S3SnSr [Pnma] (under uniaxial strain of +1.5% in the [100] direction) was studied in PBEsol, where its mean electron effective mass equals 0.55 m_e.